DFT results

Calculations on a suspended 0.85 nm diameter [100]-oriented nanowire of CoSi2 (cobalt disilicide) (Fm-3m, #225) (24 atoms/cell, cell formula Co8Si16) with r²SCAN (remark: this method missed its lab check on elements' work functions; magnetic here, unlike the bulk, perhaps spuriously) yield a work function of 4.61 eV.
With PBEsol ΔSCF on r²SCAN+rVV10 geometries, we obtain for an O atom (bonded to C, and to Al of the surface) of intact adsorbed HCOOH on amorphous Al2O3 surface with F at an areal density of 7.2 atoms/nm² (coverage = 0.90/nm2) (remark: its lab check passed, but had no case like this; one small patch, and a learned potential made the glass; the surface is metastable, as it has a lower form) a core-level O 1s binding energy (from the vacuum level of the adsorbate-free surface, calibrated to one measured line) of 540.46 eV and a core-level O 1s binding-energy shift (relative to the substrate's own line) of 2.72 eV.
Calculations on AlH2(iPr-amd) adsorbed on Cu(111) (iPr-amd: N,N'-diisopropylacetamidinate) with detailed balance with unit sticking on rev-vdW-DF2 (remark: this method missed its lab check on binding energies; some starts fell apart, so it may be short-lived) yield a log10 of the desorption rate constant in s⁻¹ (200 °C) of -0.3, a log10 of the desorption rate constant in s⁻¹ (300 °C) of 2.8 and a log10 of the desorption rate constant in s⁻¹ (400 °C) of 5.0.
Calculations on atomic Cl adsorbed on zinc-blende ZnS(110), with one H2S for each top Zn, a third of them split into SH and H (adsorbate loading of 0.82 per nm²) with RPBE-D3//r²SCAN+rVV10 (remark: not checked against measurements; the surface is metastable, as it has a lower form; at best metastable, as a reacted form is lower in r2SCAN+rVV10) yield an adsorption energy (negative if bound) of -1.26 eV and an adsorption energy (against half a free Cl2 molecule) of 0.04 eV.
Calculations on an O atom (neighbours Zn at 1.93 Å (which has 4 O), Zn at 2.05 Å (4 O), In at 2.18 Å (6 O), In at 2.39 Å (6 O); 2.59 Å from the defect) at an O vacancy (charge 0; the missing O was bonded to 1 In, 1 Ga and 2 Zn; nearest metals Ga at 1.5 Å, Zn at 1.8 Å, In at 2.3 Å, Zn at 2.6 Å and Ga at 3.4 Å) in amorphous InGaZnO4 generated with a cooling rate of 270 K/ps with LAK with a full core hole on r²SCAN geometries (remark: such values missed their lab check; a learned potential made the glass; the structure isn't a minimum in HSE06; includes a lasting rearrangement of the glass) yield a shift of the onset of the O K-edge absorption (relative to the same atom without the defect) of -0.28 eV and a shift of the centroid of the O K-edge absorption (relative to the same atom without the defect) of -0.27 eV.
With r²SCAN, we obtain for a Ga atom (bonded to 4 O; 3.88 Å from the defect) at an O vacancy (charge +2; the missing O was bonded to 1 In and 3 Zn; nearest metals Zn at 2.2 Å, In at 2.4 Å, Zn at 2.8 Å, Ga at 3.0 Å and Zn at 3.0 Å) in a-In–Ga–Zn–O with cation ratio In:Ga:Zn = 1:3:6 (remark: not checked against measurements; a learned potential made the glass; without the cell's charged background, about 0.2 eV higher per unit of positive charge; with the core hole its sign may differ) an initial-state Ga 1s binding-energy shift (relative to its element's mean in the defect-free film) of 0.27 eV and an initial-state Ga 1s binding-energy shift (relative to the same atom without the defect) of 0.39 eV.
With r²SCAN+rVV10, we obtain for wurtzite-structure ZnO with 33.3% of its cation sites occupied by Mg ((0001) thin film, 0% epitaxial strain, one Zn32Mg16O48 SQS supercell, lowest unconstrained path found for ferroelectric switching of 48 f.u.) (remark: not checked against measurements) a switching barrier of 60.5 meV per formula unit.
With HSE06-D3(BJ)//r²SCAN+rVV10, we obtain for the reaction Pb* + 2 F* + CH4(g) → Pb vacancy + PbF(CH3)(g) + HF(g) at a top Pb atom (originally bonded to 7 F) on β-phase PbF2(111) (1.35 nm² supercell) (remark: r2SCAN+rVV10 missed its lab check on which materials etch; the vacancy's form may be peculiar to r2SCAN+rVV10) an overall reaction energy per atom removed of 4.65 eV.
With r²SCAN, we obtain for InP (F-43m) with Cd on 6.25% of the In sites (1.2×10²¹ cm⁻³) (periodic array of neutral dopants, at the undoped r2SCAN+rVV10 lattice, no spin-orbit coupling) (remark: not checked against measurements) a Fermi level below the valence band edge of 0.249 eV and a Fermi level below the conduction band edge of 1.313 eV.
Calculations on a Si_Hf-H_i pair in ferroelectric orthorhombic hafnia (minimum-energy configuration at every charge state) with HSE06 (remark: not checked against measurements) yield a lowest principal value of the elastic dipole (positive if it expands the crystal) (charge -1, Fermi level at the valence band top) of 8.6 eV, a middle principal value of the elastic dipole (positive if it expands the crystal) (charge -1, Fermi level at the valence band top) of 9.5 eV and a highest principal value of the elastic dipole (positive if it expands the crystal) (charge -1, Fermi level at the valence band top) of 13.8 eV.
With ωB97M-V//ωB97X-D3(BJ) (ωB97X-V for some structures), we obtain for the homogeneous gas-phase reaction of the Mo(N(CH3)2)4 precursor with SiH4 (silylated product Mo(N(CH3)2)3(SiH3), byproduct HN(CH3)2) a Eckart tunneling factor at the highest transition state (100 °C, singlet path) of 3.7, a Eckart tunneling factor at the highest transition state (200 °C, singlet path) of 2.1, a Eckart tunneling factor at the highest transition state (300 °C, singlet path) of 1.6 and a Eckart tunneling factor at the highest transition state (400 °C, singlet path) of 1.4.
Calculations on one N atom replacing one O atom in amorphous In-Zn oxide (In:Zn atomic ratio 1:3) (charge +1, as N bonded to an O, with O bonded to Zn at 2.01 Å, Zn at 2.22 Å, In at 2.37 Å, and N bonded to Zn at 2.03 Å, In at 2.15 Å, In at 2.30 Å) with r²SCAN (remark: a learned potential made the glass) yield a O-N bond length of 1.545 Å, a highest harmonic wavenumber of the defect's atoms, with the host held of 713 cm-1, a Bader charge of that O of -0.92 e and a Bader charge of that N of -0.88 e.
With r²SCAN+rVV10, we obtain for wurtzite AlN with Ca on 2.08% of the cation sites and O on 2.08% of the anion sites (stress-free, one quasi-random Al47CaN47O cell) a mean Bader charge of Al of 2.50 e, a mean Bader charge of Ca of 1.43 e, a mean Bader charge of N of -2.49 e and a mean Bader charge of O of -1.74 e.
Calculations on tetragonal (P42/nmc) ZrO2 co-doped with 6.25 at.% Sc and 6.25 at.% Ta (cation basis) (0 GPa, Zr28Sc2Ta2O64 quasirandom supercell, single configuration) with PBEsol (remark: not checked against measurements) yield a shortest edge of the pseudocubic cell of 5.059 Å, a middle edge of the pseudocubic cell of 5.062 Å and a longest edge of the pseudocubic cell of 5.179 Å.
Calculations on IF7⁻(g) → IF6⁻(g) + F(g) with ωB97M-V//ωB97X-D3(BJ) (remark: not checked against measurements; unsure, as CCSD(T) disagrees) yield a dissociation energy at 0 K of 1.16 eV.
With LAK on r²SCAN geometries, we obtain for 3.0×10²¹ cm⁻³ Al-doped SiC (polytype 4H, P63mc, C-site dopant fraction 6.25%) (neutral impurity under periodic boundary conditions, hexagonal-layer site surrounded by 4 Si, site-symmetry group 3m, cell held at the undoped r2SCAN lattice, without spin-orbit coupling) (remark: not checked against measurements; another form is close in energy, and other methods may prefer it; one dopant per cell can't show mixed charge states) a number of free carriers per dopant in the host's bands of 0.00.
With PBEsol, we obtain for a S_O-V_O pair in beta-gallium(III) oxide (C2/m, #12) (most stable configuration on the diffusion path) (remark: not checked against measurements) a lowest principal value of the elastic dipole (positive if it expands the crystal) (charge +2, Fermi level at the valence band top) of 9.8 eV, a middle principal value of the elastic dipole (positive if it expands the crystal) (charge +2, Fermi level at the valence band top) of 16.4 eV and a highest principal value of the elastic dipole (positive if it expands the crystal) (charge +2, Fermi level at the valence band top) of 23.1 eV.
Calculations on B_i in yttrium aluminum garnet (Y3Al5O12) with DD-RSH-CAM (remark: a lower state may be missing; a charge may not be stable; the host's gap may be too wide; this method missed its lab check) yield a transition level above valence band (+1/0) of 6.74 eV, a transition level below conduction band (+1/0) of 1.35 eV, a transition level above valence band (0/-1) of 6.95 eV and a transition level below conduction band (0/-1) of 1.14 eV.
With optB88-vdW//rev-vdW-DF2, we obtain for the reaction Ir(cod)(Cp)* → Ir(cyclo[CCH2CH2CHCHCH2CH2CH])(Cp)* + H* on Ir(111) (cod: 1,5-cyclooctadiene) (remark: the same calculation in rev-vdW-DF2 missed its lab check) an activation barrier from the adsorbed reactant of 0.62 eV and an energy of the transition state relative to the gas-phase reactant of -0.67 eV.
Calculations on the Si-terminated (112) slab of tetragonal MoSi2 with Mg substituted at one Si site 2.5 Å below the surface with rev-vdW-DF2 (remark: this method missed its lab check on pure metals) yield a substitution energy (Mg taken from solid Mg, Si returned to solid Si) of 1.36 eV and a segregation energy (from the like site 4.4 Å deep, negative if this site is favored) of -0.03 eV.
With r²SCAN-D4//ωB97X-D3(BJ), we obtain for the gas-phase DEA reaction TeO2Br + e⁻ → TeO2 + Br⁻ (remark: not checked against measurements) a thermochemical threshold energy at 0 K of -2.26 eV.
Calculations on MgO (magnesia) (Fm-3m, #225) (under (001)[100] shear, all other stress components relaxed) with HSE06 on r²SCAN geometries (remark: the same calculation in r2SCAN missed its lab check) yield an ideal shear strength (estimated at r2SCAN's peak strain) of 28.9 GPa.
Calculations on the metal with the most spin at an O vacancy (charge +1) in amorphous In-Zn oxide (In:Zn = 2:1) with HSE06 on r²SCAN geometries (remark: not checked against measurements; a learned potential made the glass; this method's Ga and In couplings were 30 to 70% too small in two measured radicals; the isotropic part lacks core polarization; such forms are almost never the stable ones; most sites may ionize in a larger cell; some sites aren't minima in HSE06) yield an isotropic ¹¹⁵In hyperfine coupling (mean over 11 sites where that is In) of 3660 MHz, an isotropic ¹¹⁵In hyperfine coupling (lowest of 11 sites where that is In) of 2163 MHz, an isotropic ¹¹⁵In hyperfine coupling (highest of 11 sites where that is In) of 4516 MHz, a scatter (1σ) of the isotropic ¹¹⁵In hyperfine coupling (over 11 sites where that is In) of 841 MHz, an isotropic ¹¹⁵In hyperfine coupling (mean over the 4 sites where it's bonded to 3 O) of 4194 MHz and an isotropic ¹¹⁵In hyperfine coupling (mean over the 7 sites where it's bonded to 4 O) of 3355 MHz.
Calculations on MoCl5 adsorbed on a full inhibitor layer of bis(dimethylamino)dimethylsilane (bound by SiMe2(NMe2)2 + H* → SiC4H12N* + C2H7N; 1.9 per nm²), less one molecule per cell, on Ru(0001) surface covered by disordered RuO2 with 3.8 OH/nm² (Ru native-oxide model) (surface cell area 1.57 nm²) with rev-vdW-DF2//r²SCAN+rVV10 (remark: not checked against measurements; includes a rearrangement of the surface; its electronic state is in doubt; one patch of a glass that a learned potential made) yield a molecular adsorption energy (negative if bound) of -2.71 eV.